Relaxed structures from a DFT study of interstitial O near the interface of amorphous Al2O3 on amorphous SiO2

They can include metastable forms and reference structures, such as a clean host or a free molecule. Learned potentials proposed many of the starting structures, and made any amorphous part.

A periodic cell (Al52O149Si35, charge -1, net moment 1 μB), relaxed in r2SCAN:
236
Lattice="11 0 0 0 11 0 0 0 24.3453" pbc="T T T"
Al 2.285 8.887 0.009
Al 5.381 1.051 0.126
Al 2.564 2.992 0.076
O 4.061 8.793 0.116
Si 7.109 7.458 0.245
O 1.07 2.078 0.28
O 4.13 2.239 0.395
Si 8.89 5.231 0.413
O 3.084 6.189 0.383
Al 6.014 4.888 0.676
O 2.499 10.548 0.681
Al 0.942 0.388 0.836
Al 10.556 2.939 0.755
O 9.446 1.66 0.92
O 7.685 4.392 1.171
O 8.077 8.424 1.189
O 6.177 6.595 1.313
Al 9.843 7.847 1.253
O 1.948 8.202 1.629
O 2.707 3.664 1.739
O 9.497 6.121 1.664
Al 4.079 9.915 1.717
O 5.14 0.393 1.775
Al 2.526 6.553 1.98
Al 4.218 2.881 2.139
O 5.47 4.068 2.098
Al 8.498 1.313 2.297
O 10.988 3.683 2.312
O 5.424 8.814 2.307
O 0.655 0.017 2.555
O 10.549 8.572 2.618
Al 7.122 9.245 2.584
O 7.501 10.907 2.675
Al 10.375 5.238 2.935
O 1.257 5.693 2.894
Al 1.373 9.391 2.869
Al 7.111 4.149 3.032
O 7.159 2.317 3.146
Al 1.609 3.812 3.097
Al 5.644 7.078 3.09
O 3.131 10.013 3.22
Al 5.946 0.95 3.341
O 3.822 6.65 3.29
O 9.66 1.531 3.558
O 4.447 2.085 3.703
O 8.83 4.27 3.732
O 1.674 2.156 3.866
O 7.096 8.092 3.894
Al 0.285 1.112 3.984
O 6.4 5.572 4.019
O 10.036 6.327 4.249
O 2.729 4.193 4.435
Al 10.501 7.997 4.351
O 1.162 8.639 4.436
O 5.575 10.887 4.732
Al 3.108 5.851 4.785
Al 3.835 10.368 4.793
Al 8.96 2.46 4.919
Al 3.126 2.434 4.993
O 9.277 9.049 5.033
Al 8.997 5.255 5.307
O 0.102 0.067 5.465
O 10.621 2.739 5.535
O 2.884 0.62 5.61
O 8.239 0.938 5.59
Al 7.603 8.279 5.635
O 3.408 8.873 5.692
O 4.415 5.596 5.864
Al 6.191 5.918 5.868
O 8.154 3.688 5.991
Al 9.343 10.613 6.032
O 8.026 6.537 6.061
O 2.014 6.579 6.113
Al 1.645 8.331 6.077
O 5.927 7.668 6.238
O 10.746 7.845 6.31
Al 6.583 0.186 6.355
Al 1.481 0.174 6.577
O 10.244 5.26 6.608
O 3.462 3.01 6.711
O 7.78 9.778 6.667
Al 10.856 3.675 6.943
Al 4.609 8.583 6.903
O 6.214 1.726 7.067
Al 7.039 3.185 7.25
O 6.101 4.682 7.226
O 5.401 10.104 7.218
Al 4.331 4.514 7.323
O 1.598 9.588 7.447
Al 9.874 6.736 7.585
O 1.384 4.105 7.693
Al 1.792 5.805 7.733
O 1.279 1.428 7.786
O 9.81 10.946 7.827
Al 2.506 2.791 8.301
O 9.968 2.925 8.327
O 3.437 5.764 8.364
O 8.927 8.084 8.414
O 0.471 6.721 8.498
Al 10.666 1.313 8.562
O 3.956 8.702 8.578
O 8.784 5.66 8.747
Al 8.786 9.807 8.796
Al 5.634 9.623 8.937
O 4.199 3.55 9.039
O 7.362 3.312 9.052
Al 2.396 9.363 9.055
O 7.217 10.425 9.251
Al 8.972 4.008 9.365
Al 7.86 7.058 9.37
O 6.283 7.908 9.581
O 4.974 0.056 9.78
Al 5.799 3.597 9.866
O 1.882 2.654 10.006
O 2.398 10.778 10.086
Al 3.671 5.269 10.173
O 10.874 0.924 10.261
O 1.767 5.35 10.333
Al 0.703 6.765 10.252
O 1.872 8.142 10.319
O 5.565 5.225 10.439
O 9.489 9.804 10.442
Al 6.612 0.596 10.508
O 8.264 1.112 10.947
Al 1.621 1.16 10.921
O 9.826 4.055 10.89
Si 9.598 0.235 11.13
O 5.882 2.335 11.132
O 7.815 6.671 11.092
O 4.009 6.845 11.102
Al 5.882 6.924 11.156
O 10.36 7.152 11.218
Al 4.014 10.727 11.196
Al 1.511 3.86 11.376
Si 2.907 7.907 11.636
O 3.319 4.041 11.773
O 3.621 9.251 11.997
O 5.804 10.836 11.971
O 3.129 0.936 12.144
Si 9.071 6.963 12.133
O 7.586 3.903 12.189
O 0.923 2.211 12.275
Si 9.174 4.167 12.377
Si 6.433 2.895 12.608
O 10.136 0.396 12.663
O 6.059 7.706 12.748
O 0.888 4.781 12.753
O 1.98 7.235 12.758
O 9.249 5.632 13.042
O 8.623 8.162 13.123
Si 10.7 1.798 13.295
O 9.66 3.007 13.362
O 5.336 3.802 13.386
Si 3.725 3.955 13.356
Si 6.12 0.175 13.519
O 6.871 1.627 13.521
Si 1.643 5.883 13.618
Si 3.28 1.043 13.777
Si 7.122 8.344 13.768
O 3.151 2.621 14.109
O 3.088 5.245 14.114
O 6.953 9.949 14.112
O 4.694 0.418 14.248
O 2.159 0.148 14.506
O 0.044 1.544 14.844
O 0.694 6.392 14.807
O 7.079 7.668 15.244
Si 1.053 0.559 15.614
Si 0.002 6.49 16.239
O 0.301 10.284 16.205
O 9.828 5.394 16.473
O 10.34 7.947 16.502
O 1.79 1.329 16.8
Si 6.891 7.805 16.836
O 5.413 7.26 17.211
O 1.164 6.265 17.326
Si 10.707 9.288 17.321
O 7.123 9.384 17.296
O 8.193 1.159 17.631
O 7.811 6.694 17.576
O 1.706 3.725 17.731
Si 8.871 5.503 17.787
O 3.219 8.283 17.91
O 8.238 3.994 17.995
Si 1.878 2.187 18.14
O 9.464 9.944 18.093
Si 7.981 10.556 18.092
Si 1.884 5.222 18.3
O 3.448 5.649 18.279
Si 4.245 7.075 18.281
O 0.738 8.96 18.505
Si 8.065 2.495 18.622
O 3.325 1.953 18.832
O 9.785 6.076 19.009
Si 2.248 8.953 19.01
O 0.78 1.644 19.224
O 6.585 2.273 19.272
O 2.716 10.457 19.276
O 7.292 10.731 19.558
O 1.144 5.238 19.752
O 4.773 7.223 19.817
Si 3.381 0.76 19.933
O 9.122 2.4 19.872
Si 6.403 0.941 20.203
O 4.885 0.452 20.295
Si 10.695 5.741 20.313
O 2.385 8.049 20.343
Si 0.853 1.399 20.844
O 9.727 4.7 21.074
Si 3.764 7.566 21.055
O 2.437 1.203 21.197
Si 9.647 3.126 21.243
O 0.006 0.151 21.39
O -0.001 6.833 21.43
O 0.176 2.671 21.56
O 6.782 1.309 21.694
O 4.42 8.825 21.826
O 3.526 6.349 22.057
O 9.962 8.999 22.183
O 8.689 2.79 22.487
Si 0.044 7.88 22.647
Si 10.186 10.517 22.652
O 8.744 0.183 22.886
Si 7.815 1.497 22.913
O 1.547 8.419 22.897
O 2.623 4.137 23.169
Si 5.052 9.211 23.238
Si 3.574 5.419 23.385
O 5.268 10.766 23.359
O 6.401 8.328 23.476
O 5.126 4.959 23.591
O 8.004 6.295 23.873
O 10.992 10.498 24.049
O 10.537 7.405 24.103
O 6.941 1.751 24.241
O 10.031 4.323 24.172

A periodic cell (Al52O149Si35), relaxed in r2SCAN:
236
Lattice="11 0 0 0 11 0 0 0 24.3453" pbc="T T T"
Al 2.388 8.477 0.037
Al 5.317 1.042 0.136
Al 2.505 2.984 0.119
O 2.883 6.389 0.19
Si 7.095 7.449 0.198
O 4.202 8.73 0.333
O 1.066 2.011 0.362
Si 8.909 5.219 0.376
O 4.057 2.221 0.509
Al 6.021 4.846 0.563
O 2.426 10.335 0.609
Al 0.931 0.268 0.777
Al 10.521 2.889 0.755
O 9.352 1.67 0.899
O 7.68 4.392 1.134
Al 9.823 7.822 1.142
O 6.067 6.574 1.157
O 8.062 8.362 1.175
O 9.494 6.108 1.646
Al 3.888 10.002 1.644
O 5.115 0.262 1.748
O 2.671 3.846 1.721
O 1.87 8.055 1.687
Al 2.386 6.371 1.922
O 5.459 4.154 2.064
Al 4.169 3.017 2.172
Al 8.479 1.304 2.31
O 10.923 3.657 2.306
O 10.477 8.637 2.482
O 0.659 10.947 2.52
O 7.473 10.897 2.644
Al 7.35 9.171 2.73
O 5.735 8.537 2.842
O 1.152 5.636 2.945
Al 5.435 6.822 2.897
Al 1.295 9.284 2.86
Al 7.132 4.152 2.971
Al 10.316 5.228 2.97
O 7.118 2.321 3.08
Al 1.525 3.772 3.108
O 3.696 6.467 3.174
O 3.092 9.914 3.195
Al 5.927 0.924 3.271
O 9.668 1.527 3.559
O 4.431 2.099 3.642
O 8.806 4.292 3.743
O 1.686 2.096 3.774
Al 0.3 1.048 3.91
O 6.423 5.668 3.912
O 8.269 8.489 4.047
Al 10.126 8.1 4.143
O 10.023 6.36 4.295
O 2.674 4.144 4.431
O 0.916 8.616 4.442
Al 3.835 10.342 4.738
O 5.552 10.924 4.701
Al 3.02 5.811 4.777
Al 9.052 2.512 4.936
Al 3.117 2.409 4.967
Al 9.026 5.27 5.369
O 0.095 0.126 5.482
O 10.703 2.91 5.472
O 2.887 0.609 5.554
O 3.369 8.864 5.637
O 8.357 1.044 5.69
Al 7.669 8.246 5.739
O 4.401 5.601 5.783
Al 6.165 5.943 5.785
O 9.794 8.727 5.858
O 8.216 3.713 6.015
O 5.924 7.736 6.022
Al 1.591 8.326 6.03
O 7.957 6.496 6.062
O 1.993 6.578 6.106
Al 9.404 10.708 6.199
Al 6.582 0.22 6.289
O 7.808 9.851 6.427
Al 1.514 0.188 6.572
O 3.463 3.002 6.681
O 10.256 5.321 6.683
O 10.772 8.011 6.661
Al 4.615 8.607 6.827
O 6.186 1.754 6.987
Al 10.891 3.725 6.963
O 6.1 4.691 7.139
Al 7.044 3.193 7.208
O 5.473 10.083 7.191
Al 4.342 4.51 7.275
O 1.654 9.618 7.425
O 1.423 4.127 7.711
O 1.3 1.439 7.78
Al 1.835 5.826 7.752
Al 9.929 6.723 7.753
O 9.842 10.931 7.955
Al 2.537 2.797 8.301
O 10.007 2.925 8.328
O 3.493 5.774 8.335
O 8.882 8.092 8.459
O 3.99 8.697 8.515
Al 10.726 1.334 8.63
O 0.532 6.723 8.566
O 8.792 5.657 8.798
Al 5.673 9.597 8.917
O 7.368 3.31 9.009
O 4.224 3.546 9.009
Al 2.446 9.372 9.035
Al 8.887 9.78 8.99
O 7.277 10.384 9.246
Al 8.982 3.983 9.373
Al 7.828 7.032 9.396
O 6.272 7.89 9.581
O 5.031 0.027 9.77
Al 5.816 3.584 9.854
O 1.908 2.642 10.003
O 2.457 10.784 10.079
Al 3.715 5.275 10.16
O 10.927 0.91 10.317
O 1.831 5.345 10.328
Al 0.774 6.765 10.321
O 1.929 8.157 10.318
O 5.6 5.222 10.42
Al 6.659 0.576 10.507
O 9.556 9.785 10.604
O 8.315 1.101 10.935
O 9.86 4.039 10.883
Al 1.684 1.157 10.95
O 5.922 2.327 11.117
O 7.821 6.686 11.116
O 4.042 6.839 11.113
Si 9.653 0.256 11.216
Al 5.897 6.921 11.186
O 10.376 7.149 11.208
Al 4.068 10.726 11.199
Al 1.562 3.856 11.376
Si 2.952 7.918 11.642
O 3.366 4.029 11.764
O 3.673 9.254 12.007
O 5.847 10.841 11.972
Si 9.094 6.973 12.143
O 3.17 0.927 12.155
O 7.629 3.896 12.159
O 0.978 2.227 12.295
Si 9.213 4.175 12.372
Si 6.471 2.9 12.595
O 10.171 0.443 12.74
O 0.916 4.797 12.727
O 1.988 7.238 12.73
O 6.075 7.725 12.757
O 9.277 5.637 13.037
O 8.647 8.162 13.14
Si 10.762 1.849 13.339
Si 3.77 3.963 13.35
O 9.705 3.04 13.38
O 5.383 3.821 13.367
Si 6.161 0.184 13.523
O 6.91 1.637 13.511
Si 1.666 5.888 13.611
Si 3.321 1.05 13.793
Si 7.144 8.354 13.779
O 3.206 2.631 14.111
O 3.118 5.257 14.092
O 6.998 9.962 14.113
O 4.736 0.421 14.251
O 2.196 0.173 14.534
O 0.712 6.39 14.795
O 0.119 1.619 14.885
O 7.072 7.676 15.247
Si 1.087 0.583 15.643
Si 10.991 6.5 16.218
O 0.299 10.305 16.181
O 9.812 5.406 16.441
O 10.327 7.961 16.457
Si 6.881 7.821 16.838
O 1.81 1.313 16.862
O 5.398 7.296 17.223
O 1.145 6.286 17.316
Si 10.687 9.301 17.283
O 7.106 9.399 17.291
O 8.168 1.172 17.623
O 7.795 6.7 17.567
O 1.748 3.755 17.694
Si 8.848 5.497 17.753
O 3.213 8.358 17.92
O 8.2 3.995 17.961
O 9.449 9.962 18.059
Si 7.965 10.569 18.081
Si 1.879 2.23 18.165
Si 1.882 5.249 18.285
O 3.433 5.719 18.306
Si 4.229 7.144 18.292
O 0.704 8.954 18.473
Si 8.021 2.506 18.609
O 3.312 1.996 18.884
O 9.764 6.043 18.98
Si 2.202 8.997 19.002
O 6.535 2.268 19.249
O 0.756 1.749 19.255
O 2.606 10.513 19.299
O 7.277 10.74 19.553
O 1.132 5.225 19.732
O 4.75 7.32 19.837
O 9.065 2.434 19.875
Si 3.336 0.781 19.958
Si 6.348 0.933 20.174
O 4.839 0.395 20.262
Si 10.683 5.74 20.277
O 2.337 8.092 20.338
Si 0.809 1.413 20.858
Si 3.688 7.557 21.047
O 9.742 4.716 21.093
O 2.398 1.238 21.229
O 10.992 0.116 21.341
Si 9.582 3.147 21.252
O 10.985 6.883 21.342
O 0.071 2.617 21.639
O 6.67 1.319 21.678
O 3.42 6.238 21.918
O 4.271 8.709 22.017
O 9.904 8.999 22.179
O 8.551 2.872 22.461
Si 0.013 7.884 22.592
Si 10.122 10.534 22.598
O 8.691 0.25 22.786
Si 7.728 1.537 22.867
O 1.51 8.393 22.921
O 2.483 4.126 23.214
Si 3.437 5.412 23.3
Si 5.039 9.197 23.319
O 6.441 8.384 23.442
O 5.123 10.766 23.367
O 4.96 4.927 23.6
O 7.972 6.258 23.841
O 10.489 7.306 24.013
O 10.862 10.525 24.022
O 6.842 1.781 24.2
O 10.04 4.287 24.157

A periodic cell (Al52O149Si35, charge -2), relaxed in r2SCAN:
236
Lattice="11 0 0 0 11 0 0 0 24.3453" pbc="T T T"
Al 2.28 8.909 0.004
Al 5.36 1.076 0.116
Al 2.531 3.016 0.077
O 4.046 8.798 0.087
O 1.036 2.097 0.279
O 4.091 2.246 0.346
Si 7.096 7.467 0.29
Si 8.883 5.243 0.433
O 3.091 6.185 0.4
Al 6.006 4.872 0.682
O 2.509 10.575 0.653
Al 0.951 0.402 0.836
Al 10.524 2.951 0.786
O 9.396 1.683 0.937
O 7.681 4.402 1.189
O 8.069 8.412 1.247
O 6.144 6.583 1.318
Al 9.843 7.859 1.284
O 1.951 8.217 1.614
O 2.7 3.644 1.747
O 9.508 6.13 1.667
Al 4.073 9.943 1.717
O 5.095 0.467 1.781
Al 2.512 6.57 1.988
Al 4.206 2.83 2.126
O 5.466 4.013 2.076
O 5.429 8.851 2.24
Al 8.484 1.314 2.335
O 10.971 3.705 2.326
O 0.66 0.025 2.542
O 10.575 8.59 2.619
Al 7.121 9.245 2.653
O 7.452 10.925 2.659
O 1.251 5.697 2.886
Al 1.328 9.367 2.878
Al 10.378 5.281 2.964
Al 1.598 3.819 3.103
Al 7.107 4.149 3.052
Al 5.602 7.069 3.082
O 7.161 2.324 3.187
O 3.119 10.011 3.212
O 3.802 6.657 3.293
Al 5.934 0.96 3.365
O 9.66 1.527 3.578
O 4.436 2.093 3.723
O 8.835 4.301 3.741
O 1.665 2.157 3.861
O 6.932 8.05 3.914
Al 0.29 1.098 3.984
O 6.366 5.541 4.006
O 10.015 6.395 4.253
O 1.134 8.653 4.449
O 2.702 4.198 4.45
Al 10.407 8.103 4.461
O 5.564 10.879 4.743
Al 3.109 5.853 4.803
O 9.04 9.177 4.77
Al 3.81 10.35 4.797
Al 3.112 2.434 4.998
Al 8.964 2.44 4.956
Al 9.005 5.284 5.308
O 0.1 0.039 5.446
O 2.868 0.62 5.606
O 8.219 0.917 5.6
O 10.627 2.718 5.562
Al 7.578 8.295 5.606
O 3.376 8.873 5.705
O 4.43 5.562 5.853
Al 6.193 5.924 5.866
O 8.17 3.685 6.003
O 7.997 6.546 6.021
Al 9.33 10.554 5.959
O 2.042 6.563 6.112
Al 1.524 8.287 6.108
O 5.912 7.662 6.285
O 10.722 7.965 6.332
Al 6.597 0.186 6.38
Al 1.472 0.146 6.576
O 10.261 5.284 6.595
O 3.468 3.002 6.717
O 7.82 9.742 6.743
Al 10.852 3.699 6.942
Al 4.584 8.588 6.903
O 6.225 1.724 7.102
O 6.115 4.681 7.238
O 5.41 10.098 7.221
Al 7.054 3.187 7.26
Al 4.349 4.502 7.32
Al 9.977 6.828 7.532
O 1.605 9.587 7.474
O 1.389 4.101 7.7
Al 1.82 5.798 7.713
O 1.292 1.415 7.785
O 9.814 10.961 7.783
Al 2.505 2.781 8.294
O 9.981 2.931 8.326
O 3.457 5.751 8.367
O 8.963 8.071 8.431
Al 10.664 1.308 8.526
O 0.528 6.72 8.507
O 3.967 8.699 8.598
O 8.824 5.655 8.735
Al 8.763 9.805 8.699
Al 5.641 9.605 8.937
O 4.212 3.542 9.048
O 7.381 3.311 9.064
Al 2.398 9.35 9.06
O 7.213 10.421 9.25
Al 8.993 4.019 9.357
Al 7.9 7.041 9.352
O 6.311 7.889 9.583
O 4.973 0.042 9.785
Al 5.815 3.585 9.864
O 1.902 2.646 10.011
O 2.4 10.758 10.108
O 10.874 0.933 10.235
Al 3.693 5.258 10.165
Al 0.729 6.751 10.252
O 1.891 8.132 10.343
O 1.795 5.339 10.361
O 9.486 9.807 10.374
Al 6.615 0.583 10.499
O 5.581 5.208 10.451
Al 1.616 1.149 10.904
O 8.262 1.107 10.947
O 9.835 4.043 10.896
Si 9.597 0.222 11.082
O 5.889 2.326 11.137
O 7.846 6.655 11.087
O 4.034 6.835 11.102
Al 5.91 6.911 11.138
O 10.401 7.136 11.244
Al 4.014 10.711 11.196
Al 1.537 3.845 11.384
Si 2.933 7.893 11.644
O 3.338 4.016 11.795
O 3.639 9.239 12.018
O 5.815 10.822 11.97
Si 9.095 6.942 12.131
O 3.146 0.926 12.152
O 7.593 3.894 12.207
O 0.932 2.188 12.274
Si 9.183 4.149 12.377
O 10.14 0.367 12.624
Si 6.443 2.877 12.61
O 6.081 7.688 12.739
O 0.913 4.755 12.773
O 2.023 7.216 12.782
O 9.266 5.612 13.048
O 8.646 8.139 13.129
Si 10.697 1.763 13.268
O 9.669 2.982 13.358
O 5.351 3.773 13.41
Si 3.74 3.929 13.373
Si 6.136 0.158 13.513
O 6.886 1.609 13.525
Si 1.67 5.864 13.626
Si 3.299 1.022 13.779
Si 7.141 8.328 13.756
O 3.164 2.596 14.131
O 3.106 5.218 14.141
O 6.972 9.932 14.108
O 4.714 0.397 14.255
O 2.182 0.124 14.516
O 0.031 1.488 14.82
O 0.717 6.383 14.813
O 7.082 7.656 15.238
Si 1.065 0.546 15.603
Si 0.016 6.489 16.236
O 0.343 10.273 16.235
O 9.839 5.396 16.472
O 10.351 7.946 16.503
O 1.784 1.362 16.773
Si 6.894 7.801 16.826
O 5.417 7.258 17.213
O 1.169 6.272 17.334
Si 10.72 9.279 17.333
O 7.131 9.381 17.284
O 8.208 1.158 17.62
O 7.815 6.694 17.571
O 1.686 3.735 17.748
Si 8.88 5.506 17.782
O 3.218 8.268 17.912
O 8.242 3.998 17.981
Si 1.866 2.191 18.127
O 9.47 9.94 18.09
Si 7.988 10.554 18.079
Si 1.881 5.23 18.314
O 3.45 5.641 18.286
Si 4.249 7.067 18.285
O 0.736 8.941 18.529
Si 8.073 2.497 18.608
O 3.315 1.96 18.819
O 9.787 6.083 19.006
Si 2.255 8.948 19.014
O 0.772 1.624 19.202
O 6.588 2.274 19.244
O 2.726 10.457 19.241
O 7.285 10.732 19.538
O 1.143 5.262 19.765
O 4.783 7.215 19.817
Si 3.375 0.761 19.914
O 9.127 2.413 19.857
Si 6.403 0.947 20.185
O 4.881 0.466 20.278
Si 10.689 5.758 20.322
O 2.409 8.065 20.355
Si 0.842 1.406 20.827
O 9.713 4.713 21.069
Si 3.79 7.577 21.066
O 2.423 1.187 21.176
Si 9.655 3.137 21.231
O 10.959 0.194 21.386
O 10.982 6.853 21.436
O 0.198 2.71 21.514
O 6.793 1.322 21.665
O 4.469 8.835 21.811
O 3.54 6.368 22.072
O 9.959 9.025 22.169
O 8.712 2.775 22.472
Si 0.029 7.904 22.656
Si 10.165 10.539 22.659
O 8.713 0.18 22.907
Si 7.803 1.509 22.909
O 1.536 8.436 22.894
O 2.602 4.162 23.167
Si 5.068 9.218 23.246
Si 3.575 5.426 23.398
O 5.29 10.773 23.363
O 6.414 8.338 23.502
O 5.124 4.952 23.588
O 7.992 6.31 23.901
O 10.992 10.532 24.036
O 10.513 7.445 24.108
O 6.903 1.806 24.203
O 10.009 4.326 24.174

A periodic cell (Al52O149Si35, charge -1, net moment 1 μB), relaxed in r2SCAN:
236
Lattice="11 0 0 0 11 0 0 0 24.3453" pbc="T T T"
Al 5.333 1.091 0.086
Al 2.493 3.022 0.06
O 4.006 8.821 0.07
Si 7.075 7.464 0.221
O 1.003 2.099 0.282
O 4.052 2.248 0.343
Si 8.87 5.261 0.429
O 3.065 6.205 0.391
Al 5.991 4.873 0.649
O 2.461 10.579 0.65
Al 0.902 0.404 0.833
Al 10.495 2.958 0.781
O 9.38 1.682 0.952
O 7.666 4.412 1.18
O 8.037 8.442 1.16
O 6.13 6.594 1.275
Al 9.811 7.877 1.294
O 1.893 8.224 1.612
O 2.661 3.672 1.731
O 9.454 6.151 1.686
Al 4.019 9.953 1.68
O 5.074 0.453 1.75
O 5.449 4.019 2.05
Al 2.476 6.575 1.975
Al 4.167 2.865 2.1
O 5.361 8.849 2.247
Al 8.463 1.308 2.338
O 10.928 3.707 2.336
O 0.615 0.023 2.547
Al 7.064 9.254 2.532
O 10.498 8.599 2.674
O 7.424 10.922 2.663
O 1.212 5.71 2.878
Al 1.287 9.374 2.876
Al 7.088 4.151 3.021
Al 10.35 5.296 2.963
Al 5.585 7.065 3.033
Al 1.559 3.825 3.089
O 7.138 2.324 3.188
O 3.076 10.03 3.188
Al 5.888 0.978 3.313
O 3.778 6.655 3.284
O 9.626 1.504 3.601
O 4.401 2.109 3.69
O 1.649 2.155 3.84
O 8.81 4.289 3.76
O 7.012 8.031 3.776
Al 0.272 1.109 3.979
O 6.34 5.543 3.969
O 9.993 6.395 4.274
O 2.642 4.204 4.452
Al 10.411 8.091 4.506
O 1.125 8.674 4.464
Al 3.769 10.391 4.749
O 5.521 10.93 4.732
Al 3.099 5.846 4.793
Al 8.962 2.485 4.939
O 9.053 9.194 4.918
Al 3.086 2.458 4.984
Al 8.993 5.282 5.326
O 0.1 0.071 5.479
O 10.625 2.747 5.548
Al 7.51 8.226 5.478
O 2.862 0.649 5.602
O 8.243 0.947 5.666
O 3.378 8.957 5.723
O 4.416 5.48 5.826
Al 6.159 5.877 5.817
O 8.168 3.693 6.022
O 7.942 6.532 5.995
Al 9.379 10.616 6.008
O 2.088 6.596 6.131
O 5.833 7.638 6.113
Al 1.54 8.307 6.121
Al 6.576 0.286 6.261
O 10.755 7.949 6.359
O 7.586 9.701 6.546
Al 1.491 0.163 6.589
O 10.252 5.292 6.61
O 3.449 2.996 6.719
Al 10.857 3.705 6.945
Al 4.605 8.583 6.867
O 6.167 1.764 7.051
O 6.118 4.699 7.245
O 5.593 10.036 7.244
Al 7.043 3.201 7.263
Al 4.354 4.479 7.326
O 1.611 9.606 7.493
Al 10.015 6.828 7.562
O 1.389 4.119 7.705
Al 1.849 5.81 7.728
O 1.275 1.419 7.796
O 9.78 10.909 7.843
Al 2.498 2.79 8.296
O 9.984 2.918 8.325
O 3.49 5.754 8.368
O 8.969 8.096 8.446
O 0.554 6.728 8.528
Al 10.663 1.302 8.559
O 4.017 8.756 8.551
O 8.84 5.657 8.728
O 4.234 3.535 9.047
Al 5.733 9.54 8.991
Al 8.923 9.769 8.954
O 7.391 3.295 9.056
Al 2.438 9.373 9.064
Al 7.909 7.019 9.348
O 7.316 10.347 9.308
Al 9.003 4.015 9.357
O 6.317 7.848 9.568
O 5.063 0.005 9.776
Al 5.83 3.569 9.878
O 1.921 2.661 10.01
O 2.466 10.792 10.09
Al 3.724 5.256 10.173
O 10.918 0.93 10.266
Al 0.771 6.76 10.274
O 1.939 8.145 10.332
O 1.833 5.348 10.355
Al 6.68 0.562 10.528
O 5.613 5.195 10.462
O 9.616 9.788 10.564
Al 1.675 1.169 10.922
O 9.85 4.052 10.889
O 8.326 1.086 10.969
O 5.933 2.306 11.143
O 7.872 6.673 11.085
O 4.068 6.837 11.1
Si 9.679 0.252 11.192
Al 5.94 6.885 11.168
O 10.422 7.147 11.236
Al 4.072 10.727 11.193
Al 1.57 3.863 11.389
Si 2.974 7.901 11.646
O 3.373 4.024 11.79
O 3.688 9.248 11.996
O 5.854 10.823 11.984
O 3.184 0.932 12.149
Si 9.122 6.963 12.136
O 7.623 3.889 12.204
O 0.983 2.227 12.279
Si 9.209 4.169 12.377
Si 6.476 2.874 12.622
O 10.214 0.427 12.715
O 6.107 7.683 12.75
O 0.938 4.787 12.762
O 2.05 7.232 12.774
O 9.286 5.63 13.044
O 8.663 8.152 13.135
Si 10.775 1.84 13.324
O 9.712 3.025 13.373
O 5.381 3.777 13.404
Si 3.772 3.939 13.373
Si 6.162 0.158 13.535
O 6.918 1.607 13.536
Si 1.697 5.882 13.633
Si 3.322 1.029 13.785
Si 7.161 8.323 13.779
O 3.194 2.606 14.125
O 3.137 5.232 14.13
O 6.991 9.928 14.124
O 4.733 0.4 14.258
O 2.188 0.137 14.501
O 0.748 6.389 14.822
O 0.134 1.614 14.871
O 7.094 7.648 15.253
Si 1.102 0.573 15.622
Si 0.028 6.489 16.243
O 0.291 10.326 16.194
O 9.835 5.41 16.46
O 10.384 7.958 16.487
O 1.877 1.309 16.807
Si 6.89 7.785 16.846
O 5.418 7.212 17.216
Si 10.714 9.309 17.304
O 7.104 9.368 17.301
O 1.161 6.237 17.352
O 8.194 1.147 17.615
O 7.827 6.694 17.589
O 1.64 3.687 17.787
Si 8.884 5.495 17.781
O 3.195 8.203 17.87
O 8.249 3.984 17.966
O 9.451 9.927 18.074
Si 7.97 10.546 18.084
Si 1.868 2.148 18.165
Si 1.87 5.19 18.332
O 3.445 5.586 18.283
Si 4.235 7.018 18.272
O 0.754 9.012 18.487
Si 8.068 2.489 18.601
O 3.297 1.971 18.907
O 9.792 6.045 19.016
Si 2.27 8.939 18.966
O 0.761 1.512 19.191
O 6.58 2.274 19.236
O 2.833 10.42 19.178
O 7.278 10.735 19.548
O 1.15 5.25 19.791
O 4.748 7.2 19.81
Si 3.381 0.719 19.94
O 9.119 2.398 19.856
Si 6.404 0.959 20.192
O 4.887 0.483 20.341
Si 10.686 5.729 20.337
O 2.37 8.066 20.322
Si 0.812 1.323 20.822
Si 3.745 7.58 21.043
O 9.721 4.678 21.092
O 2.378 1.042 21.194
Si 9.68 3.098 21.227
O 10.861 0.176 21.413
O 0.233 2.679 21.467
O 10.955 6.83 21.454
O 6.817 1.363 21.662
O 4.405 8.854 21.787
O 3.5 6.386 22.068
O 9.897 8.986 22.209
O 8.796 2.703 22.507
Si 10.996 7.882 22.668
Si 10.095 10.503 22.689
Si 7.801 1.496 22.926
O 1.496 8.441 22.882
O 8.636 0.119 22.973
O 2.563 4.177 23.163
Si 5.023 9.226 23.212
O 5.275 10.777 23.347
Si 3.54 5.439 23.386
O 6.356 8.32 23.449
O 5.087 4.955 23.573
O 7.982 6.302 23.865
O 10.514 7.427 24.141
O 10.94 10.506 24.062
O 6.878 1.828 24.203
O 10.005 4.348 24.187
Al 2.233 8.913 24.337
